{"compound": "CaZnSbH", "space_group": "P3m1", "system": "Zn_{Ca}[0], 36-atom cell, from the pure elements", "method": "PET-OMAD-S (machine-learned potential)", "defect formation enthalpy ΔH_f [eV]": 3.4}